Computed values

With RPBE//rev-vdW-DF2, we obtain for the reaction Rh(C2H4)2(acac)* → Rh(CH3C(O)CHC(CH2)O)(C2H4)2* + H* on Rh(111) precovered with 5.7 NH per nm² (1.57 nm² cell, acac: acetylacetonate) (remark: the barrier may be far too high, as the path may not begin at the reactant's lowest pose; any barrier to entering the layer is left out) an E_a,app (from the gas-phase reactant) of 3.35 eV.

Calculations on a Ni-for-Cd substitution in hexagonal CdSe with DD-RSH-CAM yield a nearest-neighbour Ni–Se distance, charge state 0 of 2.49 Å and an off-center displacement of Ni (charge state 0) of 0.08 Å.

Calculations on a Zn atom (with a share of the trapped electrons; neighbours O at 1.96, 2.07 and 2.07 Å; nearest metal Zn at 2.75 Å; 1.81 Å from the defect) at an O vacancy with one H 3.3 Å away (charge -1; as H on metal; the missing O was bonded to 2 In and 2 Zn; the metals nearest to the vacant site are In at 1.6 Å, Zn at 1.8 Å, Zn at 2.0 Å, Zn at 2.3 Å and Zn at 3.6 Å) in a-InGaZnO (In:Ga:Zn = 5:1:6) with HSE06 ΔSCF on r²SCAN geometries (remark: not checked against measurements; a learned potential made the glass; it may ionize in a larger cell; metals trap two of the electrons, and in HSE06 such forms are almost never as stable as charge +1; without the cell's charged background, about 0.2 eV higher per unit of positive charge) yield an E_B(Zn 2p) − ⟨E_B(Zn 2p, defect-free film)⟩ of -0.21 eV.

Calculations on the surface reaction SiHCl3_ad → SiHCl2_ad + Cl_ad on Si-terminated MoSi2(112) (tetragonal phase) in the presence of 19.4 coadsorbed Mo per nm² (periodic surface cell of 1.24 square nanometres) with rev-vdW-DF2 (remark: this method missed its lab check on clean surfaces' barriers; an adsorbed state may be short-lived; it may split as it lands; no saddle was found on the path; further bonds break past the saddle) yield an energy barrier of the proposed pathway from the adsorbed reactant of 0.27 eV.

With r²SCAN ΔSCF on r²SCAN+rVV10 geometries, we obtain for a C atom (in C4H8O; bonded to 3 H and C) of reacted butanal (turned into C4H9O2 (with OH from the slab, on Ti)) on hydroxylated anatase TiO2(001) at a terminal OH coverage of 4.7 nm⁻² (0.78 nm⁻² coverage) (remark: the real surface's full reconstruction is left out; other products may be lower) a C 1s core-level binding energy (CLBE, from the surface's pre-adsorption vacuum level, aligned to one measured peak) of 289.98 eV.

With RPBE, we obtain for copper diffusion along the Σ5 (310)[001] symmetric tilt grain boundary in fcc iridium (remark: the same calculation in r2SCAN missed its lab check) an Arrhenius activation energy for diffusion along [001], including any point-defect formation term of 2.15 eV, an Arrhenius activation energy for diffusion along [1-30], including any point-defect formation term of 2.04 eV, an activation energy in the easiest direction minus the bulk value of -1.77 eV and a lowest grain-boundary diffusion activation energy relative to bulk, including the segregation energy of -2.04 eV.

With r²SCAN+rVV10, we obtain for the etch step (*Si)2(*SiH)SiBr + Br2(g) → (*Si)2SiBr2 + *SiHBr (Br2 breaking the Si-Si dimer bond) on Si(100)-(2×1), with one H on each dimer atom (1.18 nm² cell) (remark: this method missed its lab check on barriers; a lower path may exist; for an etchant aimed at that atom, though a free one may go elsewhere) an activation energy from the adsorbed state of 0.46 eV, an energy of the transition state with respect to the infinitely separated reactants of 0.09 eV and an overall activation energy (maximum energy increase from any state to any subsequent state) of 0.46 eV.

With HSE06 ΔSCF on r²SCAN geometries, we obtain for a Ga atom (with a share of the trapped electrons; neighbours O at 1.87, 1.88 and 1.88 Å; nearest metal Ga at 2.40 Å; 2.48 Å from the defect) at an O vacancy holding one H (charge -1; as H on metal; the missing O was bonded to 1 In and 2 Ga; nearest metals Ga at 1.7 Å, Ga at 2.1 Å, Ga at 2.5 Å, In at 3.2 Å and In at 3.4 Å) in amorphous In-Ga-Zn oxide (In:Ga:Zn = 1:2:1) (remark: not checked against measurements; a learned potential made the glass; metals trap two of the electrons, and in HSE06 such forms are almost never as stable as charge +1; includes a lasting rearrangement of the glass; without the cell's charged background, about 0.2 eV higher per unit of positive charge) an E_B(Ga 2p) − ⟨E_B(Ga 2p, defect-free film)⟩ of -0.94 eV.

With DD-r²SCAN, we obtain for Cr on Al's site in wurtzite AlN (P63mc) (net spin 2 μB at charge +1 and 3 μB at charge 0) a mass-weighted displacement ΔQ between charge states +1 and 0 of 1.11 amu^½ Å and a largest atomic displacement between the +1 and 0 charge states of 0.15 Å.

With HSE06 on r²SCAN+rVV10 geometries, we obtain for polar o-Hf0.5Zr0.5O2 with 6.25% of the cations replaced by Sn (Hf15Zr15Sn2O64 SQS (one configuration), (001) film strained biaxially by 0%, collective polarization reversal, anions crossing the cation planes, Pbcm-mediated) a calculated E_g (at the transition state) of 5.44 eV.

With r2SCAN, we obtain for a single Co impurity atom in glassy SiOₓ with x = 1.5 (charge state +2, averaged over the lowest-energy site in each cell) (remark: the glass is a bond-switching model) a total magnetic moment of 2 μ_B.

With r2SCAN, we obtain for I bound to the Al vacancy in cubic AlNi (Pm-3m) (remark: not checked against measurements; the lowest interstitial has a host atom off its site, which may take a high barrier to reach; the small cell strains the interstitial, raising its energy; the lone vacancy reconstructs, with one Ni atom moved from its own site to a site of Al) a log₁₀(N_vac/N_host) for a trapped I fraction of 0.5 at T = 100 °C of -92.4, a log₁₀(N_vac/N_host) for a trapped I fraction of 0.5 at T = 400 °C of -50.1 and a log₁₀(N_vac/N_host) for a trapped I fraction of 0.5 at T = 800 °C of -30.5.

With ωB97M-V//ωB97X-D3(BJ), we obtain for the gas-phase ion-pair formation e⁻ + W(O)Et4 → WEt4⁺ (rearranged) + O⁻ + e⁻ (remark: not checked against measurements) a thermodynamic energy threshold E_thr at 0 K of 10.98 eV.

Calculations on extra H atom at an interstitial site near the amorphous Al2O3/amorphous Si3N4 interface (4.6 Å inside a-Al2O3 from interface 1, coordinated by 1 O (q = +1) or 1 Al (q = -1)) with HSE06 (remark: one site in one model; a metastable level; the H stays a proton, with its electrons on the stack's own atoms; its depth differs with its charge; this method missed its lab check; includes rebonding) yield a mass-weighted displacement ΔQ between charge states +1 and 0 of 7.7 amu^½ Å.

Calculations on a surface Ga atom (bonded to H and 3 O; 0.1 Å above the adsorbate-free surface's top heavy atom) beside reacted H2 (split into H (on Ga) and H (on O)) on bare (010)-oriented β-Ga2O3 surface (0.73 nm⁻² coverage) with r²SCAN on r²SCAN+rVV10 geometries (remark: the surface is metastable, as it has a lower form; other products may be lower) yield a net Bader charge of the gallium atom in the ground state of 1.66 e and a net Bader charge of the core-ionized gallium atom, core-hole charge included of 2.04 e.

Calculations on a surface Si atom (bonded to 3 N, and to F of the adsorbate; 0.2 Å below the adsorbate-free surface's top heavy atom; one of 2 alike) beside reacted XeF2 (split into Xe (on Si) and 2 × F (on Si)) on bare (0001)-oriented β-Si3N4 surface (0.67 nm⁻² coverage) with r²SCAN+rVV10 (remark: the surface is metastable, as it has a lower form; other products may be lower) yield a shortest Si–N bond length of 1.69 Å, a maximum Si–N bond length of 1.78 Å and a bond length between surface Si and adsorbate F of 1.57 Å.

With ωB97M-V/SMD//B3LYP-D4, we obtain for the fifth intermediate in the aqueous cleavage of the Si-N bond of Si(OSiH3)(NH2)2-NHSiH3 (a cluster model of silicon oxynitride) by H3PO4 with H3O⁺ (3 further explicit waters, etchant at 1 mol/L, its parts already together, associative path; at this point: adduct) a Wiberg index of the scissile Si–N bond to the leaving group of 0.57, an IAO charge on the central Si atom of 1.81 e and an intrinsic atomic orbital (IAO) charge of the departing nitrogen of -0.97 e.

Calculations on the band of the O-C stretch of CH3 bonded to O (mixed with the Hf-O stretch of O bonded to C and Hf; the higher in wavenumber of 2 such; one mode per cell) at the reacting site after the step O-Hf(OMe)3* + H2O → O-Hf(OH)(OMe)2* + MeOH (earlier: Hf(OMe)4 monomer binds at O-H and loses OMe as MeOH) on Q³ α-cristobalite SiO2(101) surface (4.9 SiOH nm⁻²) (slab model with a cell area of 1.6 nm²) with PBEsol (remark: such values missed their lab check in r2SCAN+rVV10; the product may have lower forms) yield a band position (harmonic approximation) of 1211 cm^-1.

Calculations on a C atom (bonded to 3 H and C, and to Hf of the surface) of intact adsorbed AlMe2(OiPr) on fluorinated m-HfO2(-111) at a coverage of 18.3 F atoms nm⁻² (0.76 nm⁻² coverage) with HSE06 ΔSCF on r²SCAN+rVV10 geometries (remark: not checked against measurements; the surface is metastable, as it has a lower form; a bond of the surface opens) yield a carbon 1s core-electron binding energy shift (ΔCEBE) relative to C bonded to 3 H and one C in gaseous (CH3)2AlOCH(CH3)2 of 2.11 eV.

Calculations on the AlCl2–H bond-breaking step AlHCl2* → AlCl2* + H* on Al-terminated D023-ZrAl3(110) with rev-vdW-DF2 (remark: this method missed its lab check) yield an activation energy (E_a) relative to the adsorbed reactant state of 0.30 eV and an E_a,app (from the gas-phase reactant) of -1.86 eV.

With HSE06 ΔSCF on r²SCAN+rVV10 geometries, we obtain for a Cl atom (in Cl3Si; bonded to Si; one of 2 alike) of reacted SiCl4 (split into Cl3Si (on S and Zn) and Cl (on Zn)) on bare zinc-blende ZnS(110) (0.82 nm⁻² coverage) (remark: its lab check passed, but had no case like this; other products may be lower) a Cl 2p3/2 core-level binding energy (CLBE, from the surface's pre-adsorption vacuum level, aligned to one measured peak) of 205.08 eV.

With r²SCAN+rVV10 with HSE06 band edges, we obtain for Ta on Mg's site in Mg3CdTe4 (P-43m) (an ordered alloy) (remark: such peaks were too low in GaN) an emission peak energy for radiative electron capture in charge state +2 of 1.79 eV.

Calculations on phosphorus interstitial in the subsurface region of IrSi(011) (Si-terminated) (cell convention b < a < c, P, 1.3 nm⁻², most stable site with depth d ≤ 2.15 Å) with rev-vdW-DF2 (remark: a host atom moved far off its site; metastable, as a structure with a displaced host atom lies over 1 eV lower) yield a largest atomic displacement in the host lattice of 1.43 Å and a host deformation energy of 3.48 eV.

With harmonic transition-state theory on rev-vdW-DF2, we obtain for RuOF4(a) → RuOF3(a) + F(a) on the Ru(0001) surface with a preadsorbed oxygen density of 9.8 atoms/nm² (periodic surface cell of 1.02 square nanometres) (remark: this method missed its lab check on clean surfaces' barriers; the layer rearranges into a higher form than its reference, and a lower one may exist; the barrier may be too high, as the path starts above the reactants' lowest state; the path may rise further; only an estimate, as no saddle converged; may be too fast, as any rise to the separated fragments isn't counted) a log10 of the forward rate constant in s⁻¹ at 200 °C of 5.7, a log10 of the forward rate constant in s⁻¹ at 300 °C of 7.0 and a log10 of the forward rate constant in s⁻¹ at 400 °C of 7.8.

Calculations on the reaction MoH2Cp2* → MoH2(cyclo[CCHCHCHCH])(Cp)* + H* on Mo(110) precovered with 4.6 H per nm² (1.75 nm² cell) with rev-vdW-DF2 (remark: this method missed its lab check on clean surfaces' barriers; an adsorbate's ring lies on the surface, and has nearly left its metal) yield an activation energy (E_a) relative to the adsorbed reactant state of 0.92 eV.

Calculations on cubic RuSi (Pm-3m) (relaxed [111] tensile loading at a fixed hydrostatic pressure of −2 GPa, stress and strain measured from equilibrium at that pressure) with PBEsol (remark: not checked against measurements; in r2SCAN an instability sets in before the peak) yield an ideal tensile strength σ_ideal at the first Cauchy stress maximum of 21.0 GPa and a nominal tensile strain at the stress maximum of 27.5 %.

With HSE06, we obtain for an Y-for-Ge substitution in α-quartz GeO2 (P3_121) (q = +1, S = 1, approximate C1 symmetry) (remark: a lower, rearranged state exists; the ground state is unsure) a net unpaired spin on all germanium atoms combined of -0.01 electrons, a net unpaired spin on all oxygen atoms combined of 2.02 electrons and a net unpaired spin on all yttrium atoms combined of -0.01 electrons.

Calculations on a single Ru adatom on Pt(111) with a quarter monolayer of N with r²SCAN+rVV10 (remark: the adatom is metastable, as it's lower once it enters or rearranges the surface; the added element's arrangement is assumed) yield a closest N separation at the energetically most favourable adsorption site of 1.67 Å, an adsorption height at the most stable site, measured from the clean surface's topmost atom of 0.86 Å, a q_Bader at the most stable adsorption site of 0.76 e and an adatom local spin magnetic moment, magnitude, by Hirshfeld analysis at the energetically most favourable site of 0.89 μ_B.

Calculations on the CH2CH* fragmentation step giving CH2* + CH* on a Ti5Si3(0001) slab with an Si/Ti mixed termination with harmonic transition-state theory on rev-vdW-DF2 (remark: this method missed its lab check on barriers; the program warned about an electronic state) yield a log10 of the forward rate constant in s⁻¹ at 200 °C of 2.4, a log10 of the forward rate constant in s⁻¹ at 300 °C of 4.3, a log10 of the forward rate constant in s⁻¹ at 400 °C of 5.6 and a log10 k_b (s⁻¹ per site, unit coverages) at 300 °C of -1.1.

Calculations on a Rh interstitial defect in alpha-GaN (charge +1, spin 1, about C3v symmetry, nucleus: N with 4 Ga at 1.94 to 2.05 Å and 1 Rh at 2.42 Å, 2.42 Å from the atom with the most spin, mean of 3 alike) with HSE06 yield a p-projected spin magnetization within the atom's PAW sphere of 0.058 electrons.

Calculations on the reaction Si-CH3 + H2S → Si-SH + CH4 of one molecule with one Si-CH3 bond in amorphous carbon-doped silicon oxide (SiCOH) with a methyl/Si molar ratio of one third (represented by Si30C10O55H30) (bond with min. E_TS among those tested) with rev-vdW-DF2 on r²SCAN+rVV10 geometries (remark: barely checked against measurements; the glass is a bond-switching model; probably about 0.2 eV too low, to judge by coupled cluster on molecules) yield a transition-state energy above the molecule's lowest state beside the bond of 2.37 eV.

Calculations on an O atom (bonded to 1 In, 1 Ga and 1 Zn; 2.42 Å from the defect) at interstitial H (charge +1; as a hydroxyl; nearest metals Ga at 2.3 Å, In at 2.8 Å, Ga at 3.0 Å, Zn at 3.1 Å and Ga at 3.2 Å) in a-InGaZnO (In:Ga:Zn = 1:4:1) with LAK on r²SCAN geometries (remark: such values missed their lab check; a learned potential made the glass; includes a lasting rearrangement of the glass) yield a ¹⁷O quadrupolar coupling constant C_Q of 3.13 MHz.